Simulation summary

compound  system  method  remark  log10 k (s⁻¹) for barrier crossing from the adsorbed state, 300 °C  log10 k (s⁻¹) for barrier crossing from the adsorbed state, 400 °C
hydroxylated α-cristobalite SiO2(101) with 4.9 single silanols per nm²  reaction Fe(CO)5 → Fe(CO)4* + CO (neutral ligand's displacement), 1.63 nm² slab cell  transition-state theory on ωB97M-V//r2SCAN+rVV10  not checked against measurements  -0.7  1.4